Computed values

According to rev-vdW-DF2, Al(CH<sub>3</sub>)<sub>3</sub>(ads) on W(110) (remark: this method missed its lab check on binding energies; some starts fell apart, so it may be short-lived) has a Gibbs free energy change on adsorption (harmonic) at 200 °C and 10 Pa of -0.44 eV, a Gibbs free energy change on adsorption (harmonic) at 300 °C and 10 Pa of -0.13 eV and a Gibbs free energy change on adsorption (harmonic) at 400 °C and 10 Pa of 0.17 eV.
At the rev-vdW-DF2 level, AlH(CH<sub>3</sub>)<sub>2</sub>Cl* dissociation into AlH(CH<sub>3</sub>)Cl* and CH<sub>3</sub>* on the Al/Sc-terminated Al<sub>3</sub>Sc(111) surface (remark: this method puts whole depositions too far uphill) shows a ΔE of reaction with adsorbates at infinite separation of 0.04 eV.
According to ωB97X-D3(BJ), the gas-phase oxidative addition RhCp + NH3 → RhH(NH2)Cp has a ΔS‡ (298 K, 1 bar, singlet path, vs. separated reactants) of -141.7 J/(mol K) and a zero-point energy correction to the activation enthalpy from separated reactants (singlet pathway) of -2.4 kJ mol⁻¹.
At the PBEsol level, polar orthorhombic (Pca21) ZrO2 with Ca on 3.12% of the cation sites and compensating vacancies on 1.56% of the O sites ((001) film at -3% biaxial strain, one quasi-random Zr31CaO63 cell) (remark: not checked against measurements) shows a cell parameter a of 5.101 Å, a unit-cell dimension along the b axis of 4.903 Å and a c lattice parameter of 5.201 Å.
At the r2SCAN level, an O atom (bonded to 4 In; 3.05 Å from the defect) at interstitial H (charge -1; as H on metal; nearest metals In at 1.8 Å, In at 2.1 Å, Zn at 2.6 Å, Ga at 3.1 Å and In at 3.2 Å) in a-InGaZnO (In:Ga:Zn = 3:1:2) (remark: not checked against measurements; a learned potential made the glass; usually not the lowest form at this charge; without the cell's charged background, about 0.2 eV higher per unit of positive charge; with the core hole its sign may differ) shows an initial-state O 1s core-level binding energy shift relative to the O average in the defect-free film of 0.29 eV and an initial-state contribution to the O 1s binding energy shift, referenced to the same atom with no defect present of -0.11 eV.
According to r²SCAN+rVV10, the band of the O-H stretch of weakly hydrogen-bonded OH bonded to two Zr (one mode per cell) at the reacting site after the step O-H* + HfCl4 → O-HfCl3* + HCl on hydroxylated (-111)-oriented monoclinic ZrO<sub>2</sub> surface with 4.5 × 10¹⁴ bridging OH/cm² (computational cell 1.3 nm² in area) (remark: such values missed their lab check in r2SCAN+rVV10; the product may have lower forms; rough for a hydrogen-bonded group) has a Morse-corrected vibrational frequency of 3462 cm^-1.
According to r²SCAN+rVV10, an inhibitor layer of 1,2,4-triazole (bound by triazole → C2H3N3*) on bare Mo(110) (1.54 nm² cell) (remark: this method missed its lab check on layers' densities and losses) has a reaction energy per additional molecule on increasing the coverage from 0 to 0.7 nm⁻² of -4.88 eV, a reaction energy per additional molecule on increasing the coverage from 0.7 to 1.3 nm⁻² of -4.96 eV, a reaction energy per additional molecule on increasing the coverage from 1.3 to 2 nm⁻² of -5.46 eV, a reaction energy per additional molecule on increasing the coverage from 2 to 2.6 nm⁻² of -4.76 eV and a reaction energy per additional molecule on increasing the coverage from 2.6 to 3.3 nm⁻² of -2.30 eV.
At the RPBE-D3//r²SCAN+rVV10 level, Si(OEt)4 adsorbed on hydroxylated wurtzite ZnO(10-10), with 3.0 terminal OH, 3.0 bridging OH and 3.0 H2O per nm² (coverage 0.75 × 10¹⁴ cm⁻², molecular state) (remark: not checked against measurements) shows an E<sub>ads</sub> (negative for stable adsorption) of -0.95 eV.